r2SCAN meta-GGA run on Ga at the (11-21)[1-100] symmetric tilt grain boundary in hcp Ru, substituting on the most compressed Ru site, one solute atom per 0.84 nm² (remark: this method missed its lab check) finished: ΔE_seg (bulk Ru substitutional reference, negative = exothermic segregation) = -0.20 eV